First-principles data

We ran r2SCAN on monoclinic ZnNaKO<sub>2</sub> (C2/c) and found that its energy separation ΔE to the next valence band is 0.00 eV.
We ran r²SCAN+rVV10 on monoclinic AlLaSe<sub>3</sub> (C2/m) and found that its elastic tensor component C<sub>11</sub> is 84.0 GPa, its elastic tensor component C<sub>12</sub> is 38.4 GPa, its elastic tensor component C<sub>13</sub> is 43.2 GPa, its elastic tensor component C<sub>22</sub> is 102 GPa, its elastic tensor component C<sub>23</sub> is 47.2 GPa and its elastic tensor component C<sub>33</sub> is 79.2 GPa.
When HgIn (R-3m) is calculated with r2SCAN, the bulk modulus B is 35 GPa.
We ran r2SCAN on monoclinic CaBa<sub>5</sub> (C2/m) and found that its formation enthalpy is 0.0 eV atom⁻¹.